DFT results

## Au(BF4)F (P4/n)
r2SCAN and HSE06 results
highest polar longitudinal frequency: 1129 cm-1